DFT results

Ga1 Ir1 Pt1 Zn1 (F-43m), recoil-free γ-ray resonance absorption by iridium-193 | r²SCAN | isomer shift against Ir metal (Ir): -1.24 mm/s | quadrupole splitting (Ir): 0.00 mm/s
BaIrZn3 (P4/nmm), 193Ir Mössbauer spectrum | r²SCAN | isomer shift against Ir metal (Ir): 0.46 mm/s
CaLa4Ir (P21/m), 193Ir Mössbauer spectrum | r²SCAN | isomer shift against Ir metal (Ir): 3.00 mm/s
Hf1 Ir1 Ti1 (Imma), recoil-free γ-ray resonance absorption by iridium-193 | r²SCAN | isomer shift against Ir metal (Ir): 1.61 mm/s